crystal	symmetry	case	functional	remark	result
wurtzite AlN co-doped with 25% Mg and 25% Zr on the cation sublattice, with the dopants restricted to every other basal plane	-	no applied stress, Al24Mg12Zr12N48 supercell, polarization reversed uniformly by way of the layered hexagonal phase	PBEsol	the same calculation in r2SCAN+rVV10 missed its lab check; real films switch at far lower fields	intrinsic coercive field from the maximum slope of the switching path, forward 8.1 MV/cm; intrinsic coercive field for backward switching, from the steepest slope of the energy path 8.2 MV/cm
decomposition of MoO2NBr* to MoO2Br* + N* on the Mo/N-terminated (001) surface of β-Mo2N	-	-	optB88-vdW//rev-vdW-DF2	the same calculation in rev-vdW-DF2 missed its lab check	activation barrier relative to the adsorbed reactant 0.88 eV
fragmentation of surface-bound Al(CH3)3 into Al(CH3)2 and CH3 adsorbates on Al-terminated RuAl(100) after preadsorption of 22.3 × 10¹⁴ Ru atoms/cm²	-	supercell area of 1.07 nm²	rev-vdW-DF2	this method puts whole depositions too far uphill; the program warned about an electronic state; an adsorbed state may be short-lived; it may split as it lands; the surface itself rearranges; the layer rearranges into a lower form than its reference; the layer has a lower arrangement that the search missed; the layer is metastable	surface reaction energy ΔE, each adsorbate in its own cell -0.58 eV
cubic Ir (iridium)	Fm-3m	Ca diffusing by the vacancy mechanism, substituting for Ir, as a complex with a vacant Ir site	PBEsol on r2SCAN geometries	not checked against measurements	Em (3D) 2.62 eV; E_saddle,max (solute hops) − E_min (solute–vacancy pair) 0.66 eV; vacancy–solute binding energy, positive for attraction 0.29 eV
rutile GeO2	P42/mnm	Ru on Ge's site, charge +1, spin 3/2, about D2h symmetry, nucleus: O with 3 Ge at 1.88 to 1.91 Å, 3.45 Å from the atom with the most spin, mean of 4 alike	HSE06	-	isotropic ¹⁷O HFCC -2.49 MHz; ¹⁷O anisotropic HFCC A_aniso (A∥ = A_iso + 2A_aniso) -0.62 MHz; electric quadrupole interaction constant eQV_zz/h of O-17 8.16 MHz; η 0.14; site spin magnetisation (Voronoi-cell integration) 0.012 electrons; s contribution to the site's PAW-sphere spin magnetisation 0.001 electrons
ZrC	Fm-3m	in shear on (111) along [11-2], other stresses relaxed	r²SCAN	-	bond distance r_Zr–C (bond with the largest elongation, shear strain 0%) 2.356 angstrom; bond distance r_Zr–C (bond with the largest elongation, shear strain 1.4%) 2.364 angstrom; bond distance r_Zr–C (bond with the largest elongation, shear strain 3.5%) 2.376 angstrom; bond distance r_Zr–C (bond with the largest elongation, shear strain 7%) 2.399 angstrom; bond distance r_Zr–C (bond with the largest elongation, shear strain 10.5%) 2.423 angstrom; bond distance r_Zr–C (bond with the largest elongation, shear strain 14%) 2.450 angstrom
diamond-cubic germanium	-	O_Ge, at the measured lattice, charge -1, C2v symmetry, local vibrational mode: the 2nd highest of 2	r²SCAN	-	harmonic frequency ω 319 cm⁻¹; ω_harm (64-site cell, 1 k-point) 313 cm⁻¹; ¹⁸O-labelled mode wavenumber in the harmonic approximation (label replacing the ¹⁶O of the defect) 313 cm⁻¹
Pca2₁ HfO2 with 12.5% Al on cation sites, compensated by vacancies on 3.12% of O sites	-	(111) layer under equibiaxial strain of -2%, one Hf28Al4O62 special quasi-random cell, domain-wall-free switching through Pbcm with oxygen displaced across the cation layers	r2SCAN+rVV10	not checked against measurements; a more distorted form of the stress-free polar phase is lower	polarisation switching barrier 146.8 meV per formula unit; reaction energy of polarization switching, E_final − E_initial, without dopant rearrangement -2.9 meV per formula unit; spontaneous polarization Ps (half the switched charge along c) 81.8 μC cm⁻²; out-of-plane spontaneous polarization 48.8 μC cm⁻²
the gas-phase protolysis Ta(CH3)3Cl2 + CH3CH2OH → Ta(CH3CH2O)(CH3)2Cl2 + CH4	-	-	r2SCAN-D4//ωB97X-D3(BJ)	the same calculation in ωB97M-V missed its lab check on activation energies	enthalpy barrier at 298 K with respect to the free reactants on the singlet potential energy surface 17.8 kJ mol⁻¹
zircon-type ZrSiO4	-	nearest-neighbor P_Si–P_Si pair, charge +1, spin 1/2, about Cs symmetry, nucleus: P with 4 O at 1.52 to 1.55 Å, part of the defect, 3.7 Å from the atom with the most spin	r2SCAN on HSE06 geometries	this charge is never the stable one; the isotropic part lacks core polarization	isotropic component of the phosphorus-31 hyperfine tensor 6.77 MHz; b(³¹P) (A∥ = a + 2b) 4.27 MHz
amorphous 1:2:1 indium-gallium-zinc oxide	-	O atom (bonded to 2 In and 2 Ga; 3.45 Å from the defect) at an O vacancy with one H 3.9 Å away (charge -1; as H on metal; the missing O was bonded to 1 In, 2 Ga and 1 Zn; the metals nearest to the vacant site are Ga at 1.8 Å, In at 2.0 Å, In at 2.2 Å, Zn at 2.5 Å and In at 3.2 Å)	r²SCAN	not checked against measurements; a learned potential made the glass; the structure isn't a minimum in HSE06; metals trap two of the electrons, and in HSE06 such forms are almost never as stable as charge +1; without the cell's charged background, about 0.2 eV higher per unit of positive charge; with the core hole its sign may differ	O 1s binding energy shift in the initial-state approximation, relative to the O mean in the pristine film -0.03 eV; O 1s binding energy shift in the initial-state approximation, relative to the same atom without the defect -0.03 eV
monoclinic zirconium dioxide	-	nearest-neighbor Sr_Zr–F_O pair, charge 0, spin 1/2, on the O site with 3 Zr at a mean 2.09 Å, about C1 symmetry, nucleus: Zr with 7 O at 2.05 to 2.25 Å, 3.12 Å from the atom with the most spin	PBEsol on HSE06 geometries	this charge is never the stable one	e²qQ/h (⁹¹Zr) -22.2 MHz; site spin magnetisation (Voronoi-cell integration) -0.003 electrons
(0001)-oriented β-Si3N4 with 6.0 NH2 and 6.0 NH surface species per nm²	-	band of the Si-N stretch of NH bonded to Ru and Si (one mode per cell) at the reacting site after the step N-H* + RuCp2 → N-Ru(C5H5)* + CpH, 1.5 nm² surface cell	PBEsol	not checked against measurements; the product may have lower forms	infrared intensity I⊥ (per cell, field perpendicular to the surface plane) 33 km/mol
wurtzite GaN	P63mc	Cr on Ga's site, charge -1, spin 2, about C3v symmetry, nucleus: Ga with 4 N at 1.92 to 1.97 Å, 3.17 Å from the atom with the most spin, mean of 3 alike	r2SCAN on HSE06 geometries	-	⁶⁹Ga quadrupole coupling constant -9.67 MHz; site spin magnetisation (Voronoi-cell integration) 0.012 electrons
reaction HCl* + O* → OH* + Cl* on Al/Cu-terminated η2-CuAl(001) (axes b < c < a)	-	-	harmonic transition-state theory on RPBE//rev-vdW-DF2	-	200 °C forward rate constant per site at unit coverages, log10(k/s⁻¹) 12.1; 300 °C forward rate constant per site at unit coverages, log10(k/s⁻¹) 12.2; 400 °C forward rate constant per site at unit coverages, log10(k/s⁻¹) 12.4; log10 of the reverse rate constant in s⁻¹ at 300 °C, per site at unit coverages -1.0
amorphous In-Zn-O with In:Zn = 1:2	-	In atom (bonded to 6 O; 3.75 Å from the defect) at an O vacancy holding one H (charge +1; as H on metal; the missing O was bonded to 1 In and 3 Zn; nearest metals Zn at 1.7 Å, Zn at 2.0 Å, Zn at 2.3 Å, In at 2.8 Å and In at 3.1 Å)	HSE06 on r2SCAN geometries	such values missed their lab check, which had only other elements; a learned potential made the glass; includes a lasting rearrangement of the glass	¹¹⁵In NMR quadrupolar coupling parameter C_Q -135 MHz
InF3 + TiCl4 → InClF2 + TiCl3F (gas-phase ligand exchange)	-	-	CCSD(T)//ωB97X-D3(BJ)	not checked against measurements	298 K reaction enthalpy -77.4 kJ mol⁻¹
additional Ar atom in a-TaN	-	in one cell, at the most stable site, with nearby atoms N 2.69, N 2.74, N 2.74, N 2.75, N 2.78, N 2.80, Ta 2.93, Ta 2.94, Ta 2.98, N 3.09, Ta 3.09, Ta 3.10, Ta 3.13, Ta 3.35, Ta 3.36, Ta 3.42 Å away, without zero-point energy	PBEsol on rescaled r2SCAN geometries	not checked against measurements; a most stable site has a host atom moved to another place, and a lower one may have been missed; a learned potential made the glass	solution energy at the most stable site per atom, from Ar gas 3.82 eV
W substituting for Si at the coincidence interface of C54 TiSi2(001) with Si-terminated 3C-SiC(111)	-	most stable site, one solute atom per 0.59 nm², matched at 3:7 surface cells, rotated by 10.7°, SiC strained by 1.6% and 1%, with a the shortest axis and c the longest	r²SCAN	an idealized interface, with no sites tried inside the SiC	shortest W-Si distance from the solute 2.43 angstrom; shortest W-Ti distance from the solute 2.65 angstrom; QTAIM charge of the W solute -0.11 e; Hirshfeld-partitioned magnetic moment of solute W 0.00 μB; Voronoi atomic volume of segregated W 14.1 Å3
protonolysis reaction AlCl3(g) + CH3SH(g) → Al(CH3S)Cl2(g) + HCl(g)	-	-	ωB97X-D3(BJ)	-	d(Al–S) of the new bond in the first product 2.14 angstrom; Mayer bond order of the new Al-S bond in the first product 1.31; q_Al (Hirshfeld, product 1) 0.49 e; newly formed H–Cl bond distance in product 2 1.28 angstrom; H–Cl Mayer bond order in the second product (new bond) 0.99
rock salt Zn0.67Mg0.33O with Ga on 4.17% of the cation sites and compensating vacancies on 2.08% of the cation sites	-	stress-free, one quasi-random Zn29Mg16Ga2O48 cell	r2SCAN+rVV10	-	effective CN of O 5.8; average bond length of O 2.108 angstrom
SiO2(101) (α-cristobalite, single SiOH: 4.9 nm⁻²)	-	C atom (in a molecule with no bond to the surface; bonded to H, 2 C and Ru; one of 5 alike) of intact adsorbed RuCpEt(CO)2, surface coverage 0.61 nm⁻²	r2SCAN+rVV10	-	bond length d(C-H) 1.08 angstrom; shortest C–C bond length 1.42 angstrom; longest C-C bond distance 1.43 angstrom; bond length d(C-Ru) 2.27 angstrom; vertical position with respect to the top non-H surface atom prior to adsorption 3.0 angstrom
zinc-blende gallium phosphide	-	P_Ga, total magnetic moment 1 μB for q = +1 and 0 μB for q = 0	HSE06	such energies were too low in their lab check	vertical emission energy for radiative capture of an electron by the defect in charge state +1 0.66 eV; vertical photoionization energy for hole emission from charge state +1 1.59 eV
(2×1)-O on Mo(110), 0.5 ML, threefold hollow adsorption	-	band of the rock of CH3 bonded to N (the 2nd highest in wavenumber of 4 such; one mode per cell) at the reacting site after the step SiMe3(NMe2) → SiMe3* + NMe2*, 1.1 nm² surface cell	r2SCAN+rVV10	the product may have lower forms	share of the assigned vibration in the band 76 %
HfO2	Pca21	Y on Hf's site next to Zr on Hf's site, charge +1, spin 1, about C1 symmetry, nucleus: O with 2 Hf at 2.02 to 2.12 Å and 1 Y at 2.42 Å, 2.34 Å from the atom with the most spin	HSE06	the electron may be partly the host's own	smallest-magnitude principal value of the ¹⁷O hyperfine tensor 7.67 MHz; ¹⁷O HFC principal value Aii (second largest in magnitude) 9.02 MHz; ¹⁷O A-tensor eigenvalue of largest magnitude -80.0 MHz; core-polarisation term of the isotropic ¹⁷O HFCC 25.5 MHz
Al2O3 on GaN(0001)	-	Ga atom (bonded to 1 O at 1.85 Å and 2 N at 1.90 to 1.91 Å; 2.3 Å from the defect's centre; 0.6 Å into the GaN from the interface at the Ga face (0001) of GaN) at an N vacancy with added F (charge +2; 1.3 Å into the GaN from the interface at the Ga face (0001) of GaN) in a stack	HSE06 ΔSCF	atoms' shifts narrowly missed their lab check; one small model of the interface; the glass has partly ordered	EB(Ga 2p, with defect) − EB(Ga 2p, same atom without defect) 1.62 eV
amorphous In-Ga-Zn oxide (In:Ga:Zn = 2:3:1)	-	Zn atom (bonded to 4 O; to 5 O without the defect; 3.39 Å from the defect) at interstitial H (charge -1; as H on metal; nearest metals Ga at 1.7 Å, Zn at 1.8 Å, Ga at 2.7 Å, Ga at 3.1 Å and In at 3.2 Å)	LAK on r2SCAN geometries	such values missed their lab check; a learned potential made the glass; usually not the lowest form at this charge	⁶⁷Zn quadrupolar coupling constant C_Q 27.0 MHz
rhombohedral bismuth telluride	R-3m	Re_Bi	HSE06	spin-orbit coupling matters here, and is left out; less sure for a partly filled d or f shell; this method missed its lab check	trap level Et − Ev (+1/0) 0.69 eV; trap depth Ec − Et (+1/0) 0.17 eV
reaction Mo(N(CH3)2)4* → Mo(N(CH3)2)3* + N(CH3)2* on Si-terminated tetragonal MoSi2(112) precovered with 4.8 H per nm²	-	supercell area of 1.65 nm²	harmonic transition-state theory on optB88-vdW//rev-vdW-DF2	the same calculation in rev-vdW-DF2 missed its lab check on clean surfaces' barriers; the saddle has no imaginary mode on a rigid slab; the surface itself rearranges; any barrier to entering the layer is left out; may be too fast, as any rise to the separated fragments isn't counted	decadic logarithm of the reactive sticking coefficient at 300 °C in the absence of blocking by the layer 0.0
oxygen vacancy in amorphous InGaZnO4 (cooling rate 270 K/ps)	-	168-atom cell, configuration 2	r2SCAN + transition-state theory	a learned potential made the glass; not checked against measurements; corrected for the glass's own relaxation	log10 of the diffusion prefactor in cm²/s (charge +2, 100 to 400 °C) -0.7
amorphous In-Ga-O with In:Ga = 1:2	-	defect-free quenched configuration #7	HSE06 ΔSCF on r2SCAN geometries	such values missed their lab check; a learned potential made the glass	avg. O 1s − In 3d BE separation shift (sample minus In2O3 crystal) 0.31 eV; shift of the average ΔBE (O 1s − Ga 2p) from its value in crystalline β-Ga2O3 -0.13 eV
reaction hfac* → CF3CCHC(CF3)O* + O* on Al/Cu-terminated θ-CuAl2(101)	-	hfac: hexafluoroacetylacetonate	harmonic transition-state theory on rev-vdW-DF2	this method missed its lab check on barriers; further bonds break past the saddle	log10 of the reverse rate constant in s⁻¹ at 300 °C, per site at unit coverages -3.3